formula; system; functional; remark; ¹¹⁵In C_Q [MHz]
amorphous InGaZnO4 of low density (5.53 g/cm³); "In atom (bonded to 6 O; 3.55 Å from the defect) at interstitial H (charge -1; as a hydroxyl; nearest metals Zn at 2.5 Å, Zn at 2.5 Å, In at 2.6 Å, Ga at 2.7 Å and Ga at 2.9 Å)"; LAK on r²SCAN geometries; "such values missed their lab check, which had only other elements; a learned potential made the glass; metals trap two of the electrons, and in HSE06 such forms are almost never as stable as charge +1"; 223